AcNiSn2 (Cmcm) by isotropic Eliashberg theory in PBEsol => isotropic Migdal–Eliashberg critical temperature 0.0 K
Li4H (lithium hydride) (Pm-3m) by isotropic Eliashberg theory in PBEsol => isotropic Migdal–Eliashberg critical temperature 7.8 K
BaRu2P2 (barium ruthenium phosphide) (I4/mmm) by isotropic Eliashberg theory in r2SCAN => isotropic Migdal–Eliashberg critical temperature 0.0 K
WRe2B (tungsten rhenium boride) (Cmcm) by isotropic Eliashberg theory in PBEsol => isotropic Migdal–Eliashberg critical temperature 0.9 K
Ir3Te5Se (P31m) by isotropic Eliashberg theory in r2SCAN => isotropic Migdal–Eliashberg critical temperature 6.5 K
Hf2Hg (I4/mmm) by isotropic Eliashberg theory in PBEsol => isotropic Migdal–Eliashberg critical temperature 3.7 K
Li2PdAs (F-43m) by isotropic Eliashberg theory in r2SCAN => isotropic Migdal–Eliashberg critical temperature 3.8 K
intermetallic Li2Cu3Be (R-3m) by isotropic Eliashberg theory in PBEsol => isotropic Migdal–Eliashberg critical temperature 0.0 K
tetragonal yttrium dicarbide (I4/mmm) by isotropic Eliashberg theory in PBEsol => isotropic Migdal–Eliashberg critical temperature 2.6 K [lab value: superconducting temperature = 3.88 K (CaC2 type, approximate, earlier report)]
Ti2MoH2 (I4/mmm) by isotropic Eliashberg theory in PBEsol => isotropic Migdal–Eliashberg critical temperature 4.3 K
intermetallic YOs2 (Fd-3m) by isotropic Eliashberg theory in PBEsol => isotropic Migdal–Eliashberg critical temperature 9.6 K [lab value: YOs2 (C14, P63/mmc): superconducting temperature = 4.7 K]
intermetallic Nb5W (Cmmm) by isotropic Eliashberg theory in PBEsol => isotropic Migdal–Eliashberg critical temperature 7.5 K
ordered Sr0.5Ca0.5Rh2 (F-43m) by isotropic Eliashberg theory in r2SCAN => isotropic Migdal–Eliashberg critical temperature 17.6 K
Lu2S (lutetium sulfide) (P-3m1) by isotropic Eliashberg theory in PBEsol => isotropic Migdal–Eliashberg critical temperature 0.0 K
ScHf3BN3 (Pm-3m) by isotropic Eliashberg theory in PBEsol => isotropic Migdal–Eliashberg critical temperature 0.0 K
Ba2Sr (Cmmm) by isotropic Eliashberg theory in PBEsol => isotropic Migdal–Eliashberg critical temperature 0.0 K